NdPtSn (space group Pnma) was studied in r2SCAN, where its wavelength (dip in reflectance) equals 400 nm and its reflectance (dip in reflectance) equals 39 %.
Na₂Se₃Ti (space group C2/m) was studied in r2SCAN, where its computed band gap equals 0.97 eV.